Calculated properties

formula & system & theory & remark & result \\
\hline
4H-CSi & complex formed by a Mg-on-Si substitution and the C vacancy, 4H polytype, charge 0, on the C site with 4 Si at 1.88 to 1.90 Å and the Si site with 4 C at 1.88 to 1.89 Å, atom: Si with 3 C at 1.85 to 1.86 Å, 2.0 Å from the defect & PBEsol ΔSCF on r²SCAN geometries & such values missed their lab check; the frozen core may make Si's shifts 10 to 20% too large & Si 2p XPS chemical shift vs. the equivalent site in the defect-free crystal 0.24 eV; ΔE_B(Si 2p) relative to the perfect-crystal Si site average 0.22 eV \\
SiO2 on 4H-SiC(11-20) & Si atom (bonded to 4 O at 1.61 to 1.62 Å; 3.6 Å from the defect's centre; 3.3 Å into the amorphous SiO2 from the other interface) at interstitial C (charge 0; 4.7 Å into the amorphous SiO2 from the interface) in a stack & HSE06 ΔSCF & atoms' shifts narrowly missed their lab check; one small model of the interface; the frozen core made Si's shifts 12% too large in test molecules & defect-induced shift in the Si 2p binding energy of the same atom 0.07 eV \\
m-phase HfO2(001) on an amorphous SiO2 layer & Si atom (bonded to 3 O at 1.60 to 1.64 Å and 1 N at 1.85 Å; bonded to the added N; 1.3 Å into the amorphous SiO2 from the interface) at an O vacancy with added N (charge +3; 0.6 Å into the amorphous SiO2 from the interface) in a stack & PBEsol ΔSCF on HSE06 geometries & atoms' shifts narrowly missed their lab check; one small model of the interface; includes a wider rearrangement of the stack; atoms move off their sites; the atoms were relaxed in a higher electronic state; a final state kept from drawing electrons into an empty level; the frozen core made Si's shifts 12% too large in test molecules & defect-induced shift in the Si 2p binding energy of the same atom 1.01 eV; initial-state contribution to the Si 2p core-level shift relative to the same atom without the defect 1.25 eV; final-state relaxation contribution to the Si 2p BE shift vs. the same atom with no defect -0.24 eV \\
SiO2-on-silicon system with (110) substrate orientation & Si atom (bonded to 1 O at 1.72 Å, 1 H at 1.73 Å and 3 Si at 2.32 to 2.36 Å; bonded to the added H; 1.2 Å into the Si from the interface) at interstitial H (charge -1; 2.6 Å into the Si from the interface) in a stack & PBEsol ΔSCF on HSE06 geometries & atoms' shifts narrowly missed their lab check; one small model of the interface; the frozen core made Si's shifts 12% too large in test molecules & defect-induced shift in the Si 2p binding energy of the same atom -0.95 eV; initial-state contribution to the Si 2p core-level shift relative to the same atom without the defect -0.86 eV; final-state relaxation contribution to the Si 2p BE shift vs. the same atom with no defect -0.09 eV \\
SiO2/Si0.75Ge0.25(001) strained to Si & Si atom (bonded to 3 Si at 2.32 to 2.37 Å and 1 Ge at 2.41 Å; 3.9 Å from the defect's centre; 6.3 Å into the Si0.75Ge0.25 from the interface) at a Ge vacancy (charge -2; 6.3 Å into the Si0.75Ge0.25 from the interface) in a stack & HSE06 ΔSCF & atoms' shifts narrowly missed their lab check; one small model of the interface; the alloy is an ordered stand-in; the frozen core made Si's shifts 12% too large in test molecules & defect-induced shift in the Si 2p binding energy of the same atom -0.84 eV \\
Si4O5N2-on-silicon system with (001) substrate orientation & Si atom (bonded to 1 H at 1.58 Å, 1 O at 1.66 Å, 1 F at 1.70 Å and 2 Si at 2.34 to 2.39 Å; bonded to the added F; 0.9 Å into the Si from the interface) at a regular Si-Si bond with added F (charge -1; 1.0 Å into the Si from the interface) in a stack & PBEsol ΔSCF on HSE06 geometries & atoms' shifts narrowly missed their lab check; one small model of the interface; atoms move off their sites; a bond of the stack has broken; the frozen core made Si's shifts 12% too large in test molecules & defect-induced shift in the Si 2p binding energy of the same atom -0.62 eV; initial-state contribution to the Si 2p core-level shift relative to the same atom without the defect -0.97 eV; final-state relaxation contribution to the Si 2p BE shift vs. the same atom with no defect 0.35 eV \\